GaPd2Ba (space group R-3m), -1.5% biaxial strain in the (0001) plane by r2SCAN (remark: doubtful) -> unit cell dimension c 17.00 Å, minimum distance from Ba to its nearest neighbors 3.371 Å
NbAu2 (space group P6/mmm) by HSE06 -> heat of formation -0.1 eV per atom
SnGa2GeO7 (space group Cm) by r2SCAN -> electron effective mass m* 0.27 m0
KRb2I3Br6 (space group C2/m) by rSCAN (remark: doubtful: it includes the strain energy of another functional's geometry) -> heat of formation -1.2 eV per atom
Hf4AlC3 (space group P63/mmc), +1% biaxial strain in the (11-20) plane by LAK -> calculated E_gap 0.0 eV
ZnSnPbSe3 (space group P2_1/m) by optB86b-vdW (remark: doubtful: it includes the strain energy of another functional's geometry) -> heat of formation -0.5 eV per atom
hexagonal Gd2O3 (space group P-3m1), +0.8% biaxial strain in the (11-20) plane by PET-OMat-S (machine-learned potential) -> strain energy 0.886 meV per atom, average in-plane normal stress (+ tensile, − compressive) 1.284 GPa
MnAs2O6 (space group P-31m) by PBEsol -> electron effective mass m* 0.32 m0
Pb3AlPd2 (space group Fmm2) by r2SCAN -> V/N 22 Å3/atom
AuZrSb (space group Pnma) by HSE06 -> calculated E_gap 0.0 eV
Mo2V5Ti (space group I4/mmm) by MACE-MPA-0 (machine-learned potential) (remark: without LO-TO splitting) -> highest-frequency Γ mode without LO–TO splitting 275 cm^-1
HfTaSnTe6 (space group P3m1), -3% uniaxial strain along [1-100] by r2SCAN+D3(BJ) -> cell parameter a 3.852 Å, unit cell dimension c 20.45 Å, ρ_calc 7.708 g/cc, average nearest-neighbour interatomic distance 2.851 Å, minimum distance from Te to its nearest neighbors 2.812 Å, maximum first-shell Te–neighbour separation r_max 2.902 Å